DFT results

DFT-r2SCAN predicts that Cu2PbS4Si (space group P3221) has a crystallographic density Dx of 5.09 g/cm³, an energy relative to competing phases of 17 meV atom⁻¹ and an atomization energy per atom of 3.97 eV/atom. Measurements on Cu2PbS4Si (α, trigonal) find a density of 5.0664 g/cm³ (calculated from X-ray cell).
DFT-r2SCAN predicts that GaNi3Pr2 (space group R-3m) has a crystallographic density Dx of 8.45 g/cm³, an energy relative to competing phases of 107 meV atom⁻¹ and a DOS at EF of 0.89 per eV per atom.
DFT-r2SCAN predicts that As7Ge4InRb2 (space group Amm2) has a crystallographic density Dx of 4.58 g/cm³, an energy relative to competing phases of 202 meV atom⁻¹, an atomization energy per atom of 2.91 eV/atom and a DOS at EF of 0.40 per eV per atom.
DFT-r2SCAN gives CuGd2NaS4 (space group Cmcm) a crystallographic density Dx of 4.95 g/cm³, an energy relative to competing phases of 9 meV atom⁻¹ and an atomization energy per atom of 4.94 eV/atom.
r2SCAN+rVV10 gives Bi2LaMg2 (space group P-3m1) a crystallographic density Dx of 6.60 g/cm³, an energy relative to competing phases of 43 meV atom⁻¹, an atomization energy per atom of 3.23 eV/atom and a DOS at EF of 0.50 per eV per atom.
DFT-r2SCAN gives Fe8Mn (space group R-3) a crystallographic density Dx of 7.65 g/cm³, an atomization energy per atom of 4.45 eV/atom and a DOS at EF of 0.832 per eV per atom.
r2SCAN+rVV10 predicts that PtC2O4N3H8Cl2 (space group P-1) has a crystallographic density Dx of 3.26 g/cm³, an energy relative to competing phases of 515 meV atom⁻¹ and an atomization energy per atom of 3.76 eV/atom.
DFT-r2SCAN gives Al4Fe3Mn (space group P4/mmm) a crystallographic density Dx of 5.26 g/cm³, an energy relative to competing phases of 6 meV atom⁻¹, an atomization energy per atom of 4.21 eV/atom and a DOS at EF of 0.40 per eV per atom.
DFT-r2SCAN predicts that GdIrMg2 (space group Cmcm) has a crystallographic density Dx of 7.64 g/cm³, an energy relative to competing phases of 20 meV atom⁻¹, an atomization energy per atom of 4.13 eV/atom and a DOS at EF of 0.54 per eV per atom.
DFT-r2SCAN gives InMn7N2 (space group Fm-3m) a crystallographic density Dx of 6.80 g/cm³, an energy relative to competing phases of 17 meV atom⁻¹, an atomization energy per atom of 3.76 eV/atom and a DOS at EF of 0.43 per eV per atom.
DFT-r2SCAN gives Ga2Mn2Sn (space group C2/m) a crystallographic density Dx of 6.85 g/cm³, an energy relative to competing phases of 168 meV atom⁻¹, an atomization energy per atom of 3.09 eV/atom and a DOS at EF of 0.34 per eV per atom.
DFT-r2SCAN predicts that Pd2SrZn3 (space group Cmcm) has a crystallographic density Dx of 7.23 g/cm³, an energy relative to competing phases of 23 meV atom⁻¹, an atomization energy per atom of 2.94 eV/atom and a DOS at EF of 0.37 per eV per atom.
r2SCAN+rVV10 predicts that SnSb4Se8 (space group F-43m) has a crystallographic density Dx of 5.15 g/cm³, an energy relative to competing phases of 54 meV atom⁻¹ and an atomization energy per atom of 3.06 eV/atom.
r2SCAN+rVV10 predicts that tungstenite (S2W) (space group P63/mmc) has a crystallographic density Dx of 7.48 g/cm³, an energy relative to competing phases of 6 meV atom⁻¹ and an atomization energy per atom of 5.76 eV/atom. Experiment gives it a density of 7.732 g/cm³ (2H, calculated from X-ray cell) and a cohesive energy of 5.78 eV per atom.
r2SCAN+U gives O10TlV4 (space group C2/m) a crystallographic density Dx of 4.62 g/cm³ and an energy relative to competing phases of 6 meV atom⁻¹.
r2SCAN+rVV10 predicts that tetragonal perovskite Br2CsIPb (space group P4/mbm) has a crystallographic density Dx of 5.01 g/cm³, an energy relative to competing phases of 21 meV atom⁻¹ and an atomization energy per atom of 3.03 eV/atom.
DFT-r2SCAN predicts that HgNTi2 (space group P63/mmc) has a crystallographic density Dx of 9.10 g/cm³, an energy relative to competing phases of -34 meV atom⁻¹, an atomization energy per atom of 4.79 eV/atom and a DOS at EF of 0.46 per eV per atom.
DFT-r2SCAN gives α-C2Ce a crystallographic density Dx of 5.87 g/cm³, an energy relative to competing phases of -1 meV atom⁻¹, an atomization energy per atom of 6.71 eV/atom and a DOS at EF of 0.66 per eV per atom. Measurements on it find a density of 5.47 g/cm³.
DFT-r2SCAN gives B2Yb (space group P6/mmm) a crystallographic density Dx of 9.32 g/cm³, an energy relative to competing phases of 16 meV atom⁻¹, an atomization energy per atom of 5.30 eV/atom and a DOS at EF of 1.57 per eV per atom. Measurements on it find a density of 9.47 g/cm³ (hexagonal, theoretical (X-ray) density).
DFT-r2SCAN gives AlOY3 (space group Pm-3m) a crystallographic density Dx of 4.89 g/cm³, an atomization energy per atom of 5.24 eV/atom and a DOS at EF of 0.573 per eV per atom.
DFT-r2SCAN predicts that GaO6Pr3 (space group Cmc21) has a crystallographic density Dx of 6.36 g/cm³ and an energy relative to competing phases of -18 meV atom⁻¹.
DFT-r2SCAN gives AlPd4Sb (space group Pnma) a crystallographic density Dx of 9.86 g/cm³, an energy relative to competing phases of 17 meV atom⁻¹, an atomization energy per atom of 4.39 eV/atom and a DOS at EF of 0.20 per eV per atom.
DFT-r2SCAN gives NiSi4Ti4 (space group Pnma) a crystallographic density Dx of 4.68 g/cm³, an energy relative to competing phases of 93 meV atom⁻¹, an atomization energy per atom of 5.40 eV/atom and a DOS at EF of 0.52 per eV per atom.
DFT-r2SCAN gives AlGd2Ru3 (space group R-3m) a crystallographic density Dx of 9.80 g/cm³, an energy relative to competing phases of -32 meV atom⁻¹, an atomization energy per atom of 5.53 eV/atom and a DOS at EF of 0.50 per eV per atom.
DFT-r2SCAN predicts that AsKMg (space group P4/nmm) has a crystallographic density Dx of 2.87 g/cm³, an energy relative to competing phases of -123 meV atom⁻¹ and an atomization energy per atom of 2.66 eV/atom.
r2SCAN+rVV10 gives Na2S3Zr (space group C2/m) a crystallographic density Dx of 3.12 g/cm³, an energy relative to competing phases of -64 meV atom⁻¹ and an atomization energy per atom of 4.64 eV/atom.
B3LYP gives Cu8Sn3MoS12 (space group P1) a crystallographic density Dx of 4.40 g/cm³ and an energy relative to competing phases of 40 meV atom⁻¹.
r2SCAN+rVV10 predicts that Pm2TeTl (space group Cmcm) has a crystallographic density Dx of 8.47 g/cm³, an energy relative to competing phases of -2 meV atom⁻¹ and a DOS at EF of 0.49 per eV per atom.
r2SCAN0 predicts that Al16Ba7CdO32 (space group P1) (no spin) has a crystallographic density Dx of 4.11 g/cm³.
DFT-r2SCAN predicts that La4Te3S (space group R-3m) has a crystallographic density Dx of 6.31 g/cm³, an energy relative to competing phases of 17 meV atom⁻¹, an atomization energy per atom of 5.15 eV/atom and a DOS at EF of 0.55 per eV per atom.
DFT-HSE06 predicts that La7LuN16O8Ta8 (space group Cm) has a crystallographic density Dx of 9.38 g/cm³ and an energy relative to competing phases of 61 meV atom⁻¹.
r2SCAN+U gives Fe4Ge8HoO28Y3 (space group P1) a crystallographic density Dx of 5.14 g/cm³ and an energy relative to competing phases of 25 meV atom⁻¹.